Calculated properties

Ca₂PaRb₃S₆ [C2/m, No. 12]; r2SCAN+rVV10; formation energy per atom -2.00 eV atom⁻¹
C₁₄H₁₅N₃ [Cc, No. 9]; r2SCAN+rVV10; hole effective mass along the b axis 12 m₀; effective mass of holes in a direction inclined at 2° to [10−1] 15 m₀; effective mass of holes in a direction inclined at 8° to [101] 26 m₀
CeEuCo2Ge2C [Cm]; r²SCAN; net spin moment 0.00 μ_B/atom
AcRhPuO6 [P312]; r2SCAN+U; average volume of rhodium atoms by Bader partitioning 11.4 Å3; average volume of actinium atoms by Bader partitioning 22.9 Å3; average volume of plutonium atoms by Bader partitioning 14.2 Å3; average volume of oxygen atoms by Bader partitioning 14.6 Å3